Calculated properties

Au₃NbTe₃Se [No. 160]
functional: r²SCAN+rVV10
average volume per atom: 29.1 Å^3/atom

KGa₂F₆ [No. 216]
functional: r2SCAN
density: 3.78 g/cm3
E_hull (compound itself excluded from the hull): 203 meV atom⁻¹
atomisation energy per atom: 3.99 eV per atom
N(E_F): 0.16 per eV per atom